AgCoF6 (P-1, no. 2); B3LYP (remark: the magnetic order is undecided); net magnetic moment μ: 0.0 μB per atom
orthorhombic BaSiO3; a fit to the RPA's screening (on r2SCAN's bands); inverse range of the dielectric screening: 1.37 Å⁻¹